DFT results

elementary step SiHOC(CF3)(CHC(CF3)(O))* → SiOC(CF3)(CHC(CF3)(O))* + H* over the Ir(100) slab / optB88-vdW//rev-vdW-DF2 (remark: the same calculation in rev-vdW-DF2 missed its lab check; the barrier may be far too high, as the top wasn't joined to the reactant; no saddle, as the path falls straight to the products) / energy barrier of the proposed pathway from the adsorbed reactant 0.85 eV